DFT results

r2SCAN+rVV10 run on Ba₂Ru₃ZnP₄ (#129), (001) surface plane finished: specific surface energy = 0.89 J m⁻²